Simulation summary

ωB97M-V//r²SCAN+rVV10 with a CCSD(T) cluster correction gives the etch step (*NH)3SiF + HF(g) + H2O(g) → (*NH)2SiF2 + *NH2 + H2O(g) (HF breaking the Si-N back bond, with H2O as the proton's relay; NH in place of three of the site's O neighbours) on SiO2(101) (α-cristobalite) with a surface hydroxyl density of 4.9 nm⁻² in the form of single silanols (1.63 nm² surface cell) (remark: r2SCAN+rVV10 missed its lab check on barriers; a lower path may exist) an intrinsic activation energy (relative to the adsorbed reactant) of 1.40 eV, an E_TS relative to the separated reactants of 0.26 eV and a reverse barrier height referenced to an intermediate of 1.28 eV.

RPBE//r²SCAN+rVV10 predicts that the reaction Ge2H6(g) → GeH3* + GeH3* (dissociative adsorption) at two neighbouring rebonded atoms at a step's foot (bare Si and bare Si) on otherwise H-terminated Si(001)-(2×1) with rebonded SB steps (4.73 nm² surface cell) (remark: r2SCAN+rVV10 missed its lab check on barriers) has an activation barrier from the adsorbed state of 0.53 eV, a TS energy vs. separated reactants of 0.61 eV and an overall barrier height, largest energy difference between any state and a later, higher one of 0.61 eV.